DFT results

Na2MoOCl5 in I4mm was studied in r2SCAN meta-GGA, where its direction-averaged hole mass m_h (harmonic mean) equals 2.037 mₑ and its largest atomic spin magnetic moment equals 0.897 Bohr magnetons.

Within r2SCAN meta-GGA, Ba5As2OSe in P4/mmm is found to have a direction-averaged hole mass m_h (harmonic mean) of 0.338 mₑ and a median photon energy hν for optical transitions of 4.014 eV.

Within SCC-DFTB+LJ (tight binding), C18H14O2S2 in P-1 (pressure: 1 GPa) (remark: doubtful) is found to have a direction-averaged hole mass m_h (harmonic mean) of 4.172 mₑ.

CO in Pnma was studied in r²SCAN+rVV10, where its direction-averaged hole mass m_h (harmonic mean) equals 4.590 mₑ.

Within GGA-PBEsol, Ba4MgO5 in I4/m (remark: doubtful) is found to have a direction-averaged hole mass m_h (harmonic mean) of 0.958 mₑ.

Ag2HfSO6 in Fm-3m was studied in GGA-PBEsol, where its direction-averaged hole mass m_h (harmonic mean) equals 2.839 mₑ.

Within DFT-LDA, C2H6Hg2O6S2 in C2/c (pressure: 4.5 GPa) (remark: doubtful) is found to have a direction-averaged hole mass m_h (harmonic mean) of 1.309 mₑ.

Ge2ZnO2Cl2 in C2/m was studied in mBJ, where its direction-averaged hole mass m_h (harmonic mean) equals 1.711 mₑ.

Within PBEsol+U, pyrite-type TiO2 in Pa-3 is found to have a direction-averaged hole mass m_h (harmonic mean) of 0.826 mₑ. Experimentally, TiO2 (anatase, I41/amd) has a hole mass of 0.8 m_e.

Within WC, AlAsO4 in P1 (remark: doubtful) is found to have a direction-averaged hole mass m_h (harmonic mean) of 8.059 mₑ.

Mn2SiSe4 in I-42m was studied in MVS (remark: doubtful), where its direction-averaged hole mass m_h (harmonic mean) equals 1.609 mₑ.

Within GGA-PBEsol, MgAl2SnO6 in R3 is found to have a direction-averaged hole mass m_h (harmonic mean) of 1.755 mₑ.